DFT results

GGA-PBE predicts that AlTaO4 (aluminum tantalum oxide) in I-4m2, #119 (remark: doubtful: it includes the strain energy of another functional's geometry) has a ΔE_f of -2.81 eV atom⁻¹. PBE+D3(BJ) gives In2Ga2SSe3 in P3m1 a ΔE_f of -0.53 eV atom⁻¹. GGA-PBEsol predicts that NaCuHgTe2 (sodium copper mercury telluride) in P-4m2, #115 has a ΔE_f of -0.17 eV atom⁻¹. GGA-PBE predicts that Ni3Fe in I4/mmm (remark: doubtful: it includes the strain energy of another functional's geometry) has a ΔE_f of -0.06 eV atom⁻¹. LDA predicts that ScB3N4 in Pmm2, #25 (remark: doubtful: it includes the strain energy of another functional's geometry) has a ΔE_f of -0.74 eV atom⁻¹. GGA-PBEsol gives 4Hb-TaSe2 in P63/mmc, #194 (remark: doubtful: it includes the strain energy of another functional's geometry) a ΔE_f of -0.83 eV atom⁻¹. LDA gives Nb2SSe3 in P3m1, #156 a ΔE_f of -1.00 eV atom⁻¹. PET-OMat-S (machine-learned potential) predicts that ZnMn2Se4 (zinc manganese selenide) in Fd-3m, #227 has a ΔE_f of -0.51 eV atom⁻¹. MACE-MPA-0 (machine-learned potential) gives the Mn-Ag-Sn compound MnAg2Sn in Fm-3m, #225 a ΔE_f of 0.13 eV atom⁻¹. PBE+D3(BJ) predicts that AuBiSe2 (gold bismuth selenide) in P3m1, #156 has a ΔE_f of 0.03 eV atom⁻¹. GGA-PBEsol gives LaTaCoAu in Amm2 a ΔE_f of 0.00 eV atom⁻¹. rev-vdW-DF2 gives AuGaO2 in R3m a ΔE_f of -0.80 eV atom⁻¹. r²SCAN predicts that CoCu in P-6m2 (remark: doubtful: it includes the strain energy of another functional's geometry) has a ΔE_f of 0.11 eV atom⁻¹. PBE+U gives LiAgCr2O4 (lithium silver chromium oxide) in P63/mmc, #194 a ΔE_f of -1.96 eV atom⁻¹. WC predicts that In2GaAlO6 (indium gallium aluminum oxide) in Cm, #8 has a ΔE_f of -2.02 eV atom⁻¹. MACE-MPA-0 (machine-learned potential) gives LiAgSe in P4/nmm a ΔE_f of -0.59 eV atom⁻¹. PET-OMAD-S (machine-learned potential) predicts that AlSc2GaN4 in C2/m has a ΔE_f of -1.39 eV atom⁻¹. GGA-PBE gives ScTaO4 (scandium tantalum oxide) in P-4m2, #115 a ΔE_f of -3.03 eV atom⁻¹. GGA-PBE predicts that NiGe (nickel germanide) in P213, #198 has a ΔE_f of -0.17 eV atom⁻¹. r²SCAN predicts that a 2D sheet of WZrTe4 (tungsten zirconium telluride) (remark: doubtful: it includes the strain energy of another functional's geometry) has a ΔE_f of -0.43 eV atom⁻¹. r²SCAN predicts that CaNi2Se4 in Fd-3m (remark: doubtful: it includes the strain energy of another functional's geometry) has a ΔE_f of -0.61 eV atom⁻¹. RPBE predicts that Mn2P (manganese phosphide) in P-62m, #189 has a ΔE_f of -0.51 eV atom⁻¹. GGA-PBEsol predicts that the Mn-Fe-Pt-Ni compound MnFePtNi in P4mm, #99 (remark: doubtful) has a ΔE_f of -0.03 eV atom⁻¹. GGA-PBEsol predicts that LaYV2O6 (lanthanum yttrium vanadium oxide) in P-3m1, #164 has a ΔE_f of -2.80 eV atom⁻¹. rev-vdW-DF2 predicts that In2GaSbAs4 in I-4 has a ΔE_f of -0.01 eV atom⁻¹. r²SCAN gives WReS2Se2 in P-6m2, #187 (remark: doubtful: it includes the strain energy of another functional's geometry) a ΔE_f of -0.46 eV atom⁻¹. PBEsol+D3(BJ) gives the Ba-Hg compound BaHg3 in Pm-3m, #221 a ΔE_f of -0.39 eV atom⁻¹. r²SCAN gives TiSiN2O in Cc (remark: doubtful: it includes the strain energy of another functional's geometry) a ΔE_f of -1.92 eV atom⁻¹. GGA-PBE gives CrFeB2 (chromium iron boride) in Pmc21, #26 (remark: doubtful: it includes the strain energy of another functional's geometry) a ΔE_f of -0.43 eV atom⁻¹. SevenNet-0+D3(BJ) (machine-learned potential) gives MgZnHf2O6 (magnesium zinc hafnium oxide) in R3, #146 a ΔE_f of -2.99 eV atom⁻¹. GGA-PBE predicts that NbAsI in Cm, #8 has a ΔE_f of -0.23 eV atom⁻¹. SevenNet-l3i5 (machine-learned potential) gives La2AsO2 in I4/mmm, #139 a ΔE_f of -2.71 eV atom⁻¹.